Computed values

F/NH-terminated β-Si3N4(0001) (6.0 F/nm², 6.0 NH/nm²), etch step (*N)2SiF2 + CF4(g) → (*N)SiF3 + *N(CF3) (CF4 breaking the Si-N back bond; once the site has reacted with 1 HF; the site also has a dative bond to *NH2), 1.50 nm² surface cell
functional: HSE06-D3(BJ)//r2SCAN+rVV10
remark: one edge is a state of the slab's back
computed electronic band gap of the thin slab prior to the step, with surface states included: 5.00 eV
vacuum-referenced highest occupied eigenvalue of the slab prior to the step: -7.13 eV
position of the slab's lowest empty level prior to reaction, with the vacuum level set to zero: -2.13 eV
computed electronic gap of the thin slab model at the TS geometry, counting surface states: 1.55 eV
computed thin-slab band gap including surface states with the products adsorbed: 4.96 eV

amorphous SiO2 with a surface OH density of 4.1 nm⁻², reaction (O)2AlCl* + H2O → (O)2Al(OH)* + HCl (co-reactant's ligand exchange; following O-H* + AlCl3 → O-AlCl2* + HCl and then O-H* + O-AlCl2* → (O)2AlCl* + HCl; the grafted Al is bonded to two O and one OH of the surface), 1.45 nm² supercell
functional: r2SCAN+rVV10
remark: one patch of a glass that a learned potential made
computed thin-slab band gap with surface states for the starting surface: 5.85 eV
computed thin-slab band gap including surface states after the reaction and removal of any gaseous product: 6.08 eV

H/Si(110) at a coverage of one H on every top-layer Si atom, etch step Cl2(g) → Cl (held as an anion, near the surface but with no covalent bond to it) + Cl (on the site's neighbour Si), with the surface's Si-Si parted, and Si-H formed (the first reaction of Cl2 near the Si-Si chain bond of (*Si)(*SiH)2SiH), 1.25 nm² surface cell
functional: r2SCAN+rVV10
remark: its k-points omit Γ, so the gap may be too wide
computed electronic band gap of the thin slab prior to the step, with surface states included: 2.07 eV
computed electronic gap of the thin slab model at the TS geometry, counting surface states: 1.43 eV

hydroxylated m-ZrO2(-111) with 2.3 terminal OH, 2.3 bridging OH and 2.3 H2O per nm², reaction O-H* + AlCl3 → O-AlCl2* + HCl (first ligand exchange), 1.33 nm² supercell
functional: HSE06-D3(BJ)//r2SCAN+rVV10
remark: other bonds change too
computed E_gap (thin slab, incl. surface states, TS): 5.24 eV
computed thin-slab band gap including surface states after the reaction and removal of any gaseous product: 5.27 eV
post-reaction HOMO level of the slab relative to E_vac (any gaseous by-product removed): -7.77 eV
vacuum-aligned lowest empty level of the slab after reaction and purge of any gaseous product: -2.50 eV